Computed values

ruthenium (0001) surface with an ordered (2×2) oxygen adlayer in hcp hollows at 1/4 monolayer coverage, reaction HfCl4 → HfCl3* + Cl* at a full inhibitor layer of aniline (bound by aniline → C6H6N* + ½ H2; 4.0 per nm²), 1.76 nm² supercell by r2SCAN+rVV10 (remark: an inhibitor lifts off the surface, over an unknown barrier; includes a rearrangement of the surface; the inhibitors move aside, over an unknown barrier) => net Bader charge of the reacting Ru atom at the TS 0.31 e, net Bader charge of the reacting O atom at the TS -1.15 e, net Bader charge of the reacting Hf atom at the TS 2.51 e, net Bader charge of the reacting Cl atom at the TS -0.61 e